We ran DFT-r2SCAN on an In atom (bonded to 6 O; to 5 O without the defect; 2.69 Å from the defect) at interstitial H (charge +1; as a hydroxyl; nearest metals Ga at 2.4 Å, Zn at 2.7 Å, In at 2.7 Å, Ga at 2.8 Å and In at 3.2 Å) in amorphous In-Ga-Zn oxide (In:Ga:Zn = 3:2:1) (remark: not checked against measurements; a learned potential made the glass; without the cell's charged background, about 0.2 eV higher per unit of positive charge; with the core hole its sign may differ) and found that its initial-state In 1s core-level binding energy shift relative to the In average in the defect-free film is 0.16 eV and its initial-state ΔBE(In 1s) vs. the same atom without the defect is 0.17 eV. When an In atom (bonded to 6 O; 2.63 Å from the defect) at interstitial H (charge -1; as a hydroxyl; nearest metals In at 2.6 Å, In at 2.6 Å, In at 2.7 Å, In at 2.8 Å and In at 3.1 Å) in amorphous In-Ga-Zn oxide (In:Ga:Zn = 10:1:1) is calculated with DFT-r2SCAN (remark: not checked against measurements; a learned potential made the glass; it may ionize in a larger cell; metals trap two of the electrons, and in HSE06 such forms are almost never as stable as charge +1; without the cell's charged background, about 0.2 eV higher per unit of positive charge; with the core hole its sign may differ), the initial-state In 1s core-level binding energy shift relative to the In average in the defect-free film is 0.19 eV and the initial-state ΔBE(In 1s) vs. the same atom without the defect is 0.14 eV.